Calculations on a neutral fluorine vacancy in barium manganese zinc fluoride (BaMnZnF₆) (P312, #149) (27-atom cell) with TASK yield a calculated maximum bandgap in the neighbourhood of the Fermi energy of 2.618 eV and a calculated HOMO-LUMO gap of 2.618 eV. With PBEsol0, we obtain for a sulfur substitutional on tellurium (next to 3 Sb) in BiSb₂Te₃ (P3̄m1, #164) (1 in 24) (remark: doubtful) a calculated maximum bandgap in the neighbourhood of the Fermi energy of 0.489 eV and a calculated HOMO-LUMO gap of 0.489 eV. With HISS, we obtain for a neutral sulfur vacancy (next to 6 Sr) in Sr₃Bi₂S₄Te₂ (R3̄m, #166) (33-atom cell) a calculated maximum bandgap in the neighbourhood of the Fermi energy of 1.299 eV and a calculated HOMO-LUMO gap of 0.179 eV. With hybrid DFT (HSE06), we obtain for Bi3PS3 (P21/m) a calculated maximum bandgap in the neighbourhood of the Fermi energy of 1.069 eV and a calculated HOMO-LUMO gap of 1.069 eV. With vdW-DF3-opt2, we obtain for RbKTl2Cl4 (P2/m) a calculated maximum bandgap in the neighbourhood of the Fermi energy of 3.445 eV and a calculated HOMO-LUMO gap of 3.445 eV. With hybrid DFT (HSE06), we obtain for Ag2ZnGeSe4 (I-4) a calculated maximum bandgap in the neighbourhood of the Fermi energy of 1.263 eV and a calculated HOMO-LUMO gap of 1.263 eV. Calculations on the Rb-K-Au-Bi compound Rb₂KAu₃Bi₂ (R3̄m, #166) with hybrid DFT (HSE06) yield a calculated maximum bandgap in the neighbourhood of the Fermi energy of 1.482 eV and a calculated HOMO-LUMO gap of 1.482 eV. With DFT (r2SCAN), we obtain for GaB₄P₅ (Imm2, #44) a calculated maximum bandgap in the neighbourhood of the Fermi energy of 0.539 eV and a calculated HOMO-LUMO gap of 0.539 eV.